Calculated properties

SiO2(001) [P41212] with a rhombohedral BaNiF6(10-10) overlayer / r2SCAN+rVV10 / shortest nearest-neighbour distance across the interface 1.65 angstrom
Pm-3m K3OI(110) on I-42d CuAlS2(110) / r2SCAN+rVV10 / interface separation energy 0.327 J m⁻² / shortest nearest-neighbour distance across the interface 3.22 angstrom / interface dipole (ID) -2.27 eV